[HSE06 hybrid DFT] VWRhAg in No. 47: vt (polycrystal) = 2.855 km/s, Debye temperature from elastic constants = 389.5 K
[PET-OMAD-S (machine-learned potential)] TaV2Ga in No. 123: bulk modulus B0 = 163 GPa
[HSE06 hybrid DFT] HfPdAgSn in No. 216, in the unit cell of HfPdAgAl: DOS within ~0.2 eV of EF = 0.274 states/eV per atom, average Fermi velocity = 8.510 10⁵ m/s
[SevenNet-0 (machine-learned potential)] PbCdSnS3 in No. 156, (0001) biaxial strain, ε∥ = +1.5%, ε⊥ = 0: minimum optical phonon frequency ω_min at the Γ point (imaginary modes negative) = -27.36 cm^-1
[DFT (PBEsol)] Au4CuSi in No. 123: minimum optical phonon frequency ω_min at the Γ point (imaginary modes negative) = 43.92 cm^-1
[GFN1-xTB (tight binding)] GaAl3P3Sb in No. 25: Hill shear modulus = 25.20 GPa, Young's modulus (Voigt–Reuss–Hill average) = 67.66 GPa, Poisson's ratio from the Hill-averaged bulk and shear moduli = 0.342, estimated Vickers hardness (empirical correlation) = 3.805 GPa, longitudinal wave velocity of the polycrystalline aggregate = 5.587 km/s, vt (polycrystal) = 2.735 km/s
[r2SCAN meta-GGA] In2AlPAs2 in No. 8: maximum phonon frequency at Γ (simulation cell) = 410.3 cm^-1
[r2SCAN+rVV10] HfZr3SSe7 in No. 156 (remark: doubtful: it includes the strain energy of another functional's geometry): formation enthalpy = -1.60 eV per atom